crystal & space group & functional & result & observed \\
\hline
In2CaTe4 & Cccm, orthorhombic & r2SCAN+rVV10 & hole mass in the heaviest direction 0.87 mₑ; holes' distance to the next band at their edge 0.08 eV; electrons' least distance to the next band, among the states near their edge 0.62 eV; holes' least distance to the next band, among the states near their edge 0.00 eV & - \\
zinc telluride (ZnTe) & - & r2SCAN+rVV10 & hole mass in the heaviest direction 0.49 mₑ; holes' distance to the next band at their edge 0.00 eV; electrons' least distance to the next band, among the states near their edge 2.78 eV; holes' least distance to the next band, among the states near their edge 0.00 eV & hole mass = 0.6 m_e (zincblende) \\
calcium metaantimonate (CaSb2O6) & P6_3/mcm, hexagonal & DFT (r2SCAN) & hole mass in the heaviest direction 5.29 mₑ; holes' distance to the next band at their edge 0.31 eV; electrons' least distance to the next band, among the states near their edge 0.86 eV; holes' least distance to the next band, among the states near their edge 0.13 eV; distance from the electrons' edge to the other spin's 0.00 eV; distance from the holes' edge to the other spin's 0.00 eV & - \\
AlInS3 & Cmc2_1, orthorhombic & r2SCAN+rVV10 & hole mass in the heaviest direction 3.34 mₑ; holes' distance to the next band at their edge 0.47 eV; electrons' least distance to the next band, among the states near their edge 0.81 eV; holes' least distance to the next band, among the states near their edge 0.06 eV; distance from the electrons' edge to the other spin's 0.00 eV; distance from the holes' edge to the other spin's 0.00 eV & - \\
magnesium metagermanate (MgGeO3) & R32, rhombohedral & DFT (r2SCAN) & hole mass in the heaviest direction 4.21 mₑ; holes' distance to the next band at their edge 0.37 eV; electrons' least distance to the next band, among the states near their edge 3.76 eV; holes' least distance to the next band, among the states near their edge 0.00 eV; distance from the electrons' edge to the other spin's 0.00 eV; distance from the holes' edge to the other spin's 0.00 eV & - \\
LaCuSe2 & P21/c & DFT (r2SCAN) & hole mass in the heaviest direction 1.70 mₑ; holes' distance to the next band at their edge 0.15 eV; electrons' least distance to the next band, among the states near their edge 0.72 eV; holes' least distance to the next band, among the states near their edge 0.06 eV & - \\
BiAsO4 & I41/a & DFT (r2SCAN) & hole mass in the heaviest direction 1.49 mₑ; holes' distance to the next band at their edge 0.52 eV; electrons' least distance to the next band, among the states near their edge 1.01 eV; holes' least distance to the next band, among the states near their edge 0.26 eV & - \\
Mn2KAsSe & I4mm, tetragonal & r2SCAN+rVV10 & hole mass in the heaviest direction 33.67 mₑ; holes' distance to the next band at their edge 0.82 eV; electrons' least distance to the next band, among the states near their edge 0.08 eV; holes' least distance to the next band, among the states near their edge 0.42 eV & - \\